Simulation summary

formula & space group & case & theory & result & experimental value \\
\hline
Rb2LaSbSe4 & Cm & - & r2SCAN+rVV10 & ρ_calc 4.82 g/cm3; decomposition energy (negative if stable) 33 meV atom⁻¹; E_coh 3.86 eV/atom & - \\
CuNiF6 & P-1, triclinic & - & r2SCAN+U & ρ_calc 4.56 g/cm3; decomposition energy (negative if stable) 27 meV atom⁻¹ & - \\
molybdenum(III) chloride & P6_3/mcm, hexagonal & - & r2SCAN+U+rVV10 & ρ_calc 3.29 g/cm3; decomposition energy (negative if stable) 45 meV atom⁻¹ & MoCl3 (phase not stated): density 3.714 g/cm³ (298 K) \\
antifluorite diiridium phosphide & - & - & r²SCAN & ρ_calc 16.16 g/cm3; decomposition energy (negative if stable) -61 meV atom⁻¹; E_coh 6.35 eV/atom; N(EF) 0.25 per eV per atom & density 16.163 g/cm³ (x-ray) \\
Cs3AuPbGe3 & Pmn2_1, orthorhombic & - & r2SCAN+rVV10 & ρ_calc 5.68 g/cm3; decomposition energy (negative if stable) 22 meV atom⁻¹; E_coh 3.01 eV/atom & - \\
Cs2NaCoAs2 & C2/m, monoclinic & - & r²SCAN & ρ_calc 4.53 g/cm3; decomposition energy (negative if stable) 88 meV atom⁻¹; E_coh 2.54 eV/atom & - \\
HfCoGe & Pnma, orthorhombic & - & GGA-PBE & ρ_calc 11.24 g/cm3; decomposition energy (negative if stable) -61 meV atom⁻¹; E_coh 5.71 eV/atom; N(EF) 0.82 per eV per atom & - \\
LiMgPdAs & P4/nmm, tetragonal & non-spin-polarized & r²SCAN & ρ_calc 5.62 g/cm3; E_coh 3.10 eV/atom; N(EF) 0.011 per eV per atom & - \\
Rb3TeBr & R3c, rhombohedral & - & r2SCAN+rVV10 & ρ_calc 3.06 g/cm3; decomposition energy (negative if stable) 94 meV atom⁻¹; E_coh 2.71 eV/atom & - \\
BePdF6 & P1, triclinic & - & r2SCAN+rVV10 & ρ_calc 4.33 g/cm3; E_coh 3.88 eV/atom & - \\
trichromium tetroxide & P-1, triclinic & - & r2SCAN+U & ρ_calc 4.79 g/cm3; decomposition energy (negative if stable) 67 meV atom⁻¹ & - \\
TlLuZr3S8 & R-3m, rhombohedral & - & r2SCAN+rVV10 & ρ_calc 4.16 g/cm3; decomposition energy (negative if stable) 18 meV atom⁻¹; E_coh 5.55 eV/atom & - \\
RuRh3Ga4 & Im-3m, cubic & - & r²SCAN & ρ_calc 10.62 g/cm3; decomposition energy (negative if stable) -9 meV atom⁻¹; E_coh 4.92 eV/atom; N(EF) 0.24 per eV per atom & - \\
Ba2MgP2 & Ibam, orthorhombic & - & GGA-PBE & ρ_calc 3.97 g/cm3; E_coh 3.47 eV/atom & - \\
Li4BeO3 & P-1, triclinic & - & GGA-PBE & ρ_calc 2.15 g/cm3; decomposition energy (negative if stable) 36 meV atom⁻¹; E_coh 4.47 eV/atom & - \\
K2OsO2Cl4 & I4/mmm, tetragonal & - & r2SCAN+rVV10 & ρ_calc 3.63 g/cm3; decomposition energy (negative if stable) 10 meV atom⁻¹; E_coh 3.90 eV/atom & density 3.42 g/cm³ \\